Simulation summary

We ran r2SCAN on Mg2Zn3Ga4 in Fmmm and found that its g(E_F) is 0.31 per eV per atom. We ran r2SCAN on Sc4Ga6Al7 in Im-3m and found that its enthalpy of formation is -0.41 eV/atom. We ran r2SCAN+rVV10 on CeAg3Cl8 in R-3m and found that its mean Bader effective charge Q_B of Ag is 0.72 e, its mean Bader effective charge Q_B of Ce is 2.20 e and its mean Bader effective charge Q_B of Cl is -0.54 e. When CsNiInF6 in Imma is calculated with r2SCAN+U, the m_e* (DOS) is 0.60 m₀, the conduction band effective density of states N_c at 300 K is 1.2e+19 per cm³, the E(next same-spin CB) − E(lowest CB) is 1.14 eV, the m_h is 5.3 m₀, the density-of-states mass m_d* for holes is 13 m₀ and the N_v at 300 K is 1.1e+21 per cm³. When C3H6N8Na2O4 in P-1 is calculated with r2SCAN+rVV10 shifted to the HSE06 gap, the n(0) is 1.66, the high-frequency dielectric constant is 2.77, the refractive index at 589 nm is 1.70, the Δn (long-wavelength limit) is 0.354, the birefringence (λ = 589 nm) is 0.395 and the Abbe no. is 26. We ran r2SCAN+rVV10 on RbK3Tl4Br8 in R-3m and found that its ab-plane effective electron mass is 0.38 m₀ and its electron m* (∥ c) is 0.69 m₀. When MoMnAs in F-43m is calculated with HSE06, the calculated band gap is 0.00 eV. We ran r2SCAN with spin–orbit coupling on BaSn2O3 in Pca21 and found that its spin splitting ΔE_VB is 2 meV and its conduction-band spin splitting is 21 meV.